1. Mo₃SSe₄Te (Cm, no. 8), (100) plane strained biaxially by -2.4%: PET-OMat-S+D3(BJ) (machine-learned potential) (remark: without LO-TO splitting) highest Γ-point phonon frequency 405 cm^-1